DFT (r2SCAN) predicts that interfacial diffusion of Ni at the Cu(111)/β-Si3N4(0001) coincidence interface (matched at 9:1 surface cells, rotated by 0°, Si3N4 strained by -0.3% and -0.3%) (remark: this method missed its lab check; an idealized interface) has a relative energy of substitutional Ni, referenced to the most stable Ni state there of 0.00 eV, a ΔE(Ni_Cu–V_Cu) vs. the lowest-energy Ni configuration there of 0.80 eV and a relative stability of the Ni interstitial/interstitialcy (energy above the lowest-energy Ni state there) of 0.54 eV. DFT-PBEsol predicts that interstitial O at the metastable form of the coincidence interface of Si-terminated NiSi2(111) with N-terminated TiN(111) (one solute atom per 0.88 nm², matched at 7:12 surface cells, rotated by 10.9°, TiN strained by -2.8% and -2.8%) (remark: the same calculation in r2SCAN missed its lab check; an idealized interface, with no sites tried inside the TiN; the clean interface may be only metastable; the fracture surfaces are metastable; a lower, rearranged form on a fracture surface isn't counted; the conductor would break within itself first) has a Rice-Wang change in work of separation per solute atom, solute on the NiSi2 fracture surface (negative if embrittling) of -1.42 eV. DFT (r2SCAN) predicts that Mn migration by the vacancy mechanism in V2AlC (P63/mmc) (on Al's site, paired with a vacancy of Al) (remark: not checked against measurements) has an impurity–vacancy binding energy (positive if attractive) of -0.06 eV. DFT (r2SCAN) gives Ag_Ge in rutile GeO2 (P42/mnm, No. 136) (net spin 1 μB at charge 0 and 2 μB at charge -1) (remark: such values missed their lab check) a 0 K emission peak width (FWHM) for capture of a CBM electron by the 0 charge state of 0.61 eV. ωB97X-D3(BJ) predicts that the reactant complex of the gas-phase insertion SiH(N(CH3)2)3 + SiCl2 → CH3N(CH3)Si(N(CH3)2)(SiHCl2)N(CH3)CH3 (singlet) has a relative entropy at 298 K and 1 bar (vs. separated reactants) of -193.3 J/(mol K), a N–Si bond length (additional bond between the reactants) of 2.04 Å, an order of the additional nitrogen-silicon bond between the two reacting species from Mayer analysis of 0.60 and a Hirshfeld group charge Q of the atoms originating from the first reactant of 0.31 e. PBEsol on r²SCAN geometries predicts that Ir_i in Ta5N6 (tantalum nitride) (P63/mcm, No. 193) (remark: not checked against measurements) has a dissolution energy of Ir, referenced to bulk Ir of 5.60 eV. DFT (r2SCAN) gives an O atom (bonded to 3 Ga; 2.95 Å from the defect) at an O vacancy holding one H (charge +1; as H on metal; the missing O was bonded to 2 Ga and 1 Zn; nearest metals Ga at 1.7 Å, Zn at 2.0 Å, Ga at 2.5 Å, Ga at 2.8 Å and Ga at 3.2 Å) in amorphous Ga-Zn-O with Ga:Zn = 5:1 (remark: not checked against measurements; a learned potential made the glass; without the cell's charged background, about 0.2 eV higher per unit of positive charge; with the core hole its sign may differ) an O 1s XPS binding energy shift (initial-state approximation) referenced to the mean of all O sites in the defect-free film of 0.21 eV and an initial-state chemical shift of the O 1s XPS binding energy from the same atom's defect-free value of -0.09 eV. LC-ωPBE-D3(BJ)/SMD//B3LYP-D4 gives the aqueous oxidation of the Si-Si bond of SiH(OSiH3)2-SiH3 (a cluster model of silicon's native oxide) by ClO⁻ (3 further explicit waters, etchant at 1 mol/L, multistep oxidation) (remark: this method missed its lab check; the change with temperature is unreliable; only the oxidant's O transfer was searched, and its Cl transfer may be much faster) a lg(k/s⁻¹) per bond from Eyring theory at 80 °C and c(etchant) = 1 mol/L of 3.0. HSE06 on r²SCAN geometries predicts that an O atom (of a hydroxyl; neighbours In at 2.13 Å (which has 5 O), In at 2.14 Å (6 O); H at 0.977 Å; 0.98 Å from the defect) at interstitial H (charge +1; as a hydroxyl; nearest metals In at 2.6 Å, In at 2.8 Å, In at 2.8 Å, Ga at 3.3 Å and In at 3.6 Å) in amorphous In-Ga oxide (In:Ga = 2:1) (remark: such values missed their lab check; a learned potential made the glass) has a ¹⁷O quadrupolar coupling constant C_Q of 7.50 MHz and an electric field gradient asymmetry parameter of 0.54. DFT (r2SCAN) gives cleavage on the (210) plane of Ir (Fm-3m) (cut between atomic planes 0.86 Å apart) an unrelaxed separation energy at an opening displacement of 0.15 Å of 0.208 J/m^2, an unrelaxed separation energy at an opening displacement of 0.3 Å of 0.693 J/m^2, an unrelaxed separation energy at an opening displacement of 0.45 Å of 1.290 J/m^2, an unrelaxed separation energy at an opening displacement of 0.5 Å of 1.497 J/m^2, an unrelaxed separation energy at an opening displacement of 0.6 Å of 1.909 J/m^2 and an unrelaxed separation energy at an opening displacement of 0.8 Å of 2.696 J/m^2. rev-vdW-DF2//r²SCAN+rVV10 gives the reaction ZnEt2 → ZnEt* + Et* (dissociative adsorption) on bare m-WO3(001) (1.08 nm² cell) (remark: not checked against measurements; charge probably enters the slab's conduction band, so it's sensitive to the k-mesh and method) a reaction energy for the lowest-energy site found, from separated reactants to product of -1.55 eV. hybrid DFT (HSE06) predicts that a missing oxygen atom near the interface of o-HfO2(100) on a-SiO2 (1.9 Å into the amorphous SiO2 from interface 1, at a site bonded to 2 Si) (remark: one site in one model; the defect moves or rebonds away from this site; not converged with the cell's size; this method missed its lab check; includes rebonding) has a configuration-coordinate difference ΔQ between the +2 and 0 charge states of 27.4 amu^½ Å.